Computed values

Within ωB97M-V//r2SCAN+rVV10, the etch step *HfF4 + *O + HF(g) + HF(g) → *HfF4-F + *O-H + HF(g) (HF splitting its H-F bond over HfF4 and O, with a second HF as the proton's relay) on fluorinated monoclinic HfO2(-111), with 18.3 F per nm² (at a site where one Hf atom starts bonded to O at 1.96, O at 1.98, O at 2.22, F at 2.01, F at 2.05, F at 2.14, F at 2.34 Å, 1.31 nm² cell) (remark: not checked against measurements; the product is barely a minimum; the surface is metastable, as it has a lower form) is found to have a reverse barrier (from the adsorbed products) of 0.07 eV.
Within rev-vdW-DF2//r2SCAN+rVV10, the reaction Ti(NMe2)4 → Ti(NMe2)3* + NMe2* (dissociative adsorption) on InAs(110) clean surface (1.57 nm² surface cell) (remark: r2SCAN+rVV10 missed its lab check on barriers; a higher saddle may lie on the way; the saddle covers only a later part of the step; the saddle covers only part of the step) is found to have a reverse barrier of 0.12 eV.
The etch step *Al + *OH + HF(g) + HF(g) → *Al-F + HF(g) + H2O(g) (HF turning OH into H2O, with a second HF as the proton's relay) on α-Al2O3(0001) hydroxylated to a bridging OH coverage of 15.3 nm⁻² (1.37 nm² surface cell) was studied in RPBE//r2SCAN+rVV10 (remark: not checked against measurements; a barrierless path may exist; a higher saddle may lie on the way; a lower path may exist; a surface atom is also pulled from its site; the saddle covers only a later part of the step; the saddle covers only part of the step), where its reverse barrier (from the adsorbed products) equals 0.86 eV.
Within RPBE, V_O near the a-La2O3/a-SiO2 interface (1.2 Å into the amorphous SiO2 from interface 1, total charge 0, reaction: Si-Si + a free H atom → Si• + H-Si, or a bridge of H) (remark: one path at one site in one model; may include a change elsewhere in the stack; not checked against measurements) is found to have a reverse barrier of 1.10 eV.
Within r2SCAN+rVV10, the reaction TiCl3* → TiCl2* + Cl* (further dissociation; following TiCl4 → TiCl3* + Cl*; the grafted Ti is bonded to two Ge of the surface) on adsorbate-free Ge(100) reconstructed p(2×2) with buckled dimers (1.28 nm² surface cell) (remark: not checked against measurements; a spin crossing wasn't calculated; a state may be no true minimum) is found to have a reverse barrier of 0.54 eV.
The etch step (*Si)2(*SiH)Si• + IF5(g) → (*Si)2(*SiH)SiF + IF4(g) (the dangling bond taking F from IF5) on H-terminated Si(100)-(2×1) (one H per dimer atom) (1.18 nm² surface cell) was studied in r2SCAN+rVV10 (remark: this method missed its lab check on barriers; other bonds change too; semilocal DFT tends to lower or remove radicals' barriers), where its reverse barrier (from the adsorbed products) equals 2.93 eV and its overall barrier (largest rise from any state to a later one, desorption included) equals 1.36 eV.
The etch step *AlCl + Cl2(g) → *AlCl-Cl + Cl (on 1 Al), where Cl is shared with Al (Cl2 splitting its Cl-Cl bond; once the site has reacted with 1 Cl2) on pristine AlN(10-10) (0.93 nm² surface cell) was studied in r2SCAN+rVV10 (remark: not checked against measurements; a higher saddle may lie on the way; a lower path may exist; a spin crossing wasn't calculated; the product is barely a minimum; the saddle covers only a later part of the step; the saddle covers only part of the step), where its reverse barrier equals 0.02 eV.
Within HSE06-D3(BJ)//r2SCAN+rVV10, the etch step CHF3(g) → CF2 (near the surface, with no covalent bond to it) + F (on 1 Ti) + H (on 1 O), with the surface's Ti-O parted (CHF3 breaking its C-F bond) on bare anatase TiO2(001) (1.28 nm² cell) (remark: not checked against measurements; a higher saddle may lie on the way; other bonds change too; the saddle covers only a later part of the step; the saddle covers only part of the step; the surface is metastable, as it has a lower form) is found to have a reverse barrier of 0.22 eV.